Computed values

| Crystal | Space group | System | Theory | Remark | Result |
|---|---|---|---|---|---|
| 2H-MoS2:V (P63/mmc, [V] = 7.7×10²⁰ cm⁻³, 4.17% of Mo sites) | - | bulk layered structure, periodically repeated neutral impurities, r2SCAN+rVV10 lattice of the pure host, spin-orbit coupling not included | LAK on r2SCAN+rVV10 geometries | not checked against measurements | depth of the Fermi level below the VBM 0.353 eV; E_CBM − EF 1.380 eV |
| InGaZnO4 (amorphous, low density, 5.53 g/cm³) | - | Zn atom (bonded to 4 O at 1.92 to 2.09 Å), melt-quench model no. 3, without defects | r2SCAN | such values missed their lab check; a learned potential made the glass | ⁶⁷Zn NMR quadrupolar coupling parameter C_Q 22.8 MHz; EFG tensor asymmetry 0.49 |
| gaseous Al(CF3) | - | name: (trifluoromethyl)aluminium | PBE0-D3(BJ)//ωB97X-D3(BJ) | - | IP_vert 8.86 eV; IP_ad 8.48 eV |
| amorphous Si3N4 surface with 4.3 NH2 nm⁻² and 4.3 NH nm⁻² | - | reaction N-H* + SiH3(NSi2H6) → N-SiH2(NSi2H6)* + H2, A = 1.16 nm² per cell | HSE06-D3(BJ)//r2SCAN+rVV10 | r2SCAN+rVV10 missed its lab check on barriers; a lower path may exist; an unconfirmed saddle; its edge-sharing tetrahedra may be unusually reactive; one patch of a glass that a learned potential made; the slab has a lower form | ETS − EIS, with the adsorbed state as initial state (IS) 1.01 eV; transition-state energy referenced to the reactants at infinite separation 0.09 eV |
| ZrO2 | P42/nmc | As on O's site | r2SCAN | - | Bader charge of the As atom in charge state +7 2.85 e; Bader charge of the As atom in charge state +5 1.70 e; Bader charge of the As atom in charge state +1 -0.31 e; Bader charge of the As atom in charge state -1 -1.27 e |
| wurtzite GaN | P63mc | Au on Ga's site, in its lowest form at each charge | r2SCAN | not checked against measurements | relaxation volume ΔV_rel of the 0 charge state 7.9 Å^3; slope of the defect formation energy versus biaxial strain in the (001) plane (tensile positive) for charge state 0 -178 meV/%; strain sensitivity of the defect formation energy under [100] uniaxial tensile stress, signed minimum over orientations (q = 0) -110 meV/%; strain derivative of the defect formation energy for uniaxial stress along [100] (tensile strain positive), charge state 0, maximum over defect orientations -35 meV/% |
| SiH2Cl2 adsorbed on the Si-terminated TiSi(210) surface (b < c < a) | - | - | rev-vdW-DF2 | - | closest Cl(ads)–Ti(surf) contact 2.48 Å; closest Si(ads)–Ti(surf) contact 2.51 Å; closest H(ads)–Ti(surf) contact 1.82 Å; longest Cl–Si bond in the adsorbed species 2.29 Å; longest Si–H bond in the adsorbed species 1.69 Å |
| SiOCH, modeled as methylated amorphous SiO2 with 2.8 Si-CH3 and 1.4 OH per nm² | - | reaction O-H* + Si3H8 → O-SiH2(SiH3)* + SiH4, A = 1.45 nm² per cell | optB88-vdW//r2SCAN+rVV10 | r2SCAN+rVV10 missed its lab check on barriers; one patch of a glass that a learned potential made; the slab may have a lower form | ETS − EIS, with the adsorbed state as initial state (IS) 1.83 eV; transition-state energy referenced to the reactants at infinite separation 1.12 eV |
| the gas-phase ion-pair formation e⁻ + VO2(OH) → VO2⁺ + OH⁻ + e⁻ | - | - | PBE0-D3(BJ)//ωB97X-D3(BJ) | not checked against measurements | reaction threshold energy from thermochemistry at 0 K 11.63 eV |
| GaAs(110), with one OH on each top Ga and one H on each top As | - | etch step *Ga + *AsH2 + HCl(g) → *Ga-Cl + AsH3(g) (HCl turning AsH2 into AsH3; once the site has reacted with 1 HCl), surface area of 1.35 nm² per cell | r2SCAN+rVV10 | the saddle covers only a later part of the step; the surface is metastable, as it has a lower form | gallium-chlorine distance in the transition-state geometry, for the bond that forms 2.98 Å; arsenic-hydrogen distance in the transition-state geometry, for the bond that forms 1.56 Å; Cl-H separation at the saddle point (bond broken in the reaction) 1.96 Å; As–Ga distance at the saddle point, shorter of two bonds broken by the reaction 2.47 Å; As-Ga distance at the transition state, a bond that the reaction breaks, longer of two 3.88 Å; lower-bound estimate of the imaginary harmonic frequency at the transition state 50 cm-1 |
| SiH2Cl adsorbed on a silicon-terminated C54 TiSi2(111) surface already carrying 3.7 N(CH3)2 per square nanometer | - | in-plane cell area 1.36 nm² | r2SCAN+rVV10//rev-vdW-DF2 | the same calculation in rev-vdW-DF2 missed its lab check on clean surfaces; the layer rearranges into a higher form than its reference, and a lower one may exist | E_form (ref. SiH4(g), HCl(g), H2(g)) -0.81 eV; adsorption energy difference from the bare surface (positive if weaker) 0.53 eV |
| step Rh(CH2CHCH2)* + H* → Rh* + CH3CHCH2* on the Al/Rh-terminated RhAl(110) surface | - | - | RPBE//rev-vdW-DF2 | the saddle is only one stage's, and another may be higher; DFT didn't follow the whole path | activation energy relative to the separately adsorbed reactants 0.88 eV |